DFT results

r²SCAN+SOC gives a Pt_Ru center (site 4 of 4) in ordered Ta0.75Nb0.25Ru (space group P4/mmm) (12.5% Pt doping) a near-Fermi-level density of states (DOS, window half-width ≈ 0.4 eV) of 0.783 states/eV per atom.

DFT (r2SCAN) predicts that a Si_Ga center in a sheet of Mn2Ga2Se5 (12.5% Si doping) (remark: not the ground state) has a near-Fermi-level density of states (DOS, window half-width ≈ 0.4 eV) of 0.142 states/eV per atom, a spin polarization near the Fermi level of -23.52 %, a total spin moment per cell of 39.67 μB and a highest spin moment of any atom of 4.540 μB.

DFT (r2SCAN) predicts that a neutral Co vacancy in SrCo6S8 (space group R-3) (30-atom cell) (remark: doubtful: the average over energy may be far from the value at the Fermi level itself, and can even change the other way) has a near-Fermi-level density of states (DOS, window half-width ≈ 0.4 eV) of 0.535 states/eV per atom.

DFT (r2SCAN) predicts that Au substituting for Cu (next to 3 In and 6 Y) in YCuIn (space group P31m) (1 in 9) has a near-Fermi-level density of states (DOS, window half-width ≈ 0.4 eV) of 0.414 states/eV per atom.

DFT (PBEsol) predicts that N substituting for C in Ta2AlC MAX phase (space group P63/mmc) (1 in 8) has a near-Fermi-level density of states (DOS, window half-width ≈ 0.4 eV) of 0.322 states/eV per atom.

rVV10 gives a neutral v_Se center (site 1 of 3) in W3VS5Se3 (space group P3m1) (supercell size: 36 atoms) a near-Fermi-level density of states (DOS, window half-width ≈ 0.4 eV) of 0.179 states/eV per atom, a spin polarization near the Fermi level of -8.27 %, a total spin moment per cell of 0.963 μB and a highest spin moment of any atom of 0.277 μB.

optB88-vdW predicts that Sc6Se2S3 (space group C2/m) has a near-Fermi-level density of states (DOS, window half-width ≈ 0.4 eV) of 0.564 states/eV per atom.

hybrid DFT (HSE06) gives Au6CuSn12 (space group R-3) (remark: doubtful) a near-Fermi-level density of states (DOS, window half-width ≈ 0.4 eV) of 0.339 states/eV per atom.